Simulation summary

monoclinic Cs2Au3Sn2 (P2_1/c) by DFT-r2SCAN → bulk modulus 28 GPa